Task: estimate the r²SCAN with HSE06 band edges result for an O interstitial in minrecordite (CaZn(CO3)2) (in the growth environment that most promotes this defect).
Answer: formation energy E_f of the defect with charge +1 for a Fermi level at the top of the valence band 2.30 eV, formation energy E_f of the defect with charge 0 for a Fermi level at the top of the valence band 3.17 eV, formation energy E_f of the defect with charge -1 for a Fermi level at the top of the valence band 5.88 eV and formation energy E_f of the defect with charge -2 for a Fermi level at the top of the valence band 8.65 eV

Task: estimate the r²SCAN result for a (0 1 0)-oriented surface of orthorhombic CdSiN2 (space group Pna21) (terminated by N over CdSi).
Answer: γ_surf 1.92 J m⁻²

Q: What does r²SCAN give for the (101) surface of ErMn4Al8 (space group I4/mmm) (ending in ErMn2Al2 over Al)?
A: The WF is 3.89 eV.

Task: estimate the r²SCAN with HSE06 band edges result for a Li vacancy in rhombohedral Li8PbO6 (space group R-3) (Wyckoff position 18f (0.02, 0.37, 0.88), at the chemical potential limit most favorable to the defect) (remark: further charges may be stable).
Answer: formation energy with the Fermi level at midgap 0.66 eV